PBEsol predicts that LuYNi2In (space group Amm2, No. 38) (+2% biaxial strain parallel to (100)) has a longest distance from Lu to its first shell of neighbours of 2.843 Å and a strain normal to the (100) plane of -1.984 %.

r2SCAN gives HfVN2 (space group Imm2, No. 44) (in the NbVN2 lattice) a density of states within about 0.2 eV of the Fermi level of 0.171 states/eV per atom, a mean Fermi velocity of 2.082 10⁵ m/s, a spin polarisation near the Fermi level of -50.33 % and a largest spin moment on one atom of 0.634 μB.